DFT results

| compound | case | theory | remark | solute segregation energy, referenced to an interstitial site in bulk Ru (negative values favour segregation) [eV] |
|---|---|---|---|---|
| O at the Σ13 (31-40)[0001] symmetric tilt grain boundary in hcp Ru | most stable interstitial site, one solute atom per 0.83 nm² | r²SCAN | this method missed its lab check | -1.84 |